r2SCAN run on SrTiAsF (P4/nmm) finished: ⟨V_Bader⟩(Sr) = 17.5 Å³, ⟨V_Bader⟩(Ti) = 13.5 Å³, ⟨V_Bader⟩(As) = 34.1 Å³, ⟨V_Bader⟩(F) = 14.3 Å³